formula, case, theory, remark, XPS chemical shift of Ga 2p3/2 from the substrate component [eV], initial-state part of BE(Ga 2p3/2) − BE(substrate Ga 2p3/2) [eV], ΔBE_final(Ga 2p3/2) vs. substrate peak [eV]
hydroxylated (010) face of beta-Ga2O3 bearing 5.8 terminal and 5.8 bridging OH groups per square nanometer, "surface Ga atom (bonded to 5 O, and to O of the adsorbate; 1.7 Å below the adsorbate-free surface's top heavy atom) beside the adsorbed product of the step O-ZnEt* + H2O → O-Zn(OH)* + C2H6 (earlier: ZnEt2 binds at O-H and loses Et as C2H6), coverage 0.73 per nm²", r2SCAN ΔSCF on r2SCAN+rVV10 geometries, "its lab check passed, but had no case like this; the product may have lower forms", 0.08, -0.18, 0.26